First-principles data

r2SCAN on HSE06 geometries run on AlN, Ca_Al–Ga_Al, charge +1, spin 1, about C1 symmetry, nucleus: Al with 4 N at 1.85 to 1.91 Å, 3.93 Å from the atom with the most spin finished: ²⁷Al nuclear quadrupole coupling constant (NQCC) = 5.71 MHz, ∫(ρ↑ − ρ↓) dV over the atom's Voronoi cell = -0.006 electrons
HSE06 run on α-Al₂O₃ [R3̄c], Cl_O–Zn_Al, charge +1, spin 1/2, about C1 symmetry, nucleus: Al with 6 O at 1.82 to 2.01 Å, 1.87 Å from the atom with the most spin finished: ²⁷Al nuclear quadrupole coupling constant (NQCC) = -2.99 MHz, EFG asymmetry parameter η = 0.72, ∫(ρ↑ − ρ↓) dV over the atom's Voronoi cell = -0.009 electrons, site-projected net spin of s character (PAW sphere) = -0.003 electrons, net p-electron spin within the atom's projector augmented-wave sphere = -0.005 electrons, d contribution to the site's PAW-sphere spin magnetisation = -0.001 electrons